Simulation summary

formula & symmetry & case & functional & result \\
\hline
orthorhombic Zr3TaSi2 & Fmm2, #42 & - & DFT-HSE06 & density of electronic states g(E) within roughly 0.4 eV on either side of the Fermi level 0.348 states/eV per atom \\
cubic IrNi7 & Fm-3m, #225 & In on the Ir site, 1-in-4 replacement & DFT-PBEsol & density of electronic states g(E) within roughly 0.4 eV on either side of the Fermi level 1.472 states/eV per atom; degree of spin polarisation around EF -47.08 %; maximum site-projected spin moment 0.822 μB \\